| Formula | Space group | Case | Method | Average outward displacement of the defect's nearest neighbors [Å] | Displacement d$_{max}$ of the most displaced host atom [Å] |
|---|---|---|---|---|---|
| ordered ScGa$_{0.5}$Al$_{0.5}$O$_3$ | Cm | $\mathrm{Vac_{Sc}}^{×}$ center (6-fold site), 30-atom simulation cell | r2SCAN | 0.193 | 0.412 |